Calculated properties

Calculations on CuLaRh (P-6m2, no. 187) with DFT-r2SCAN yield a wavelength of the dip in R(λ) of 430 nm and a dip reflectance of 50 %.
Calculations on C2H6AlF4N5 (Fdd2) with r2SCAN+rVV10 yield an energy separation between the two highest valence bands of 0.00 eV.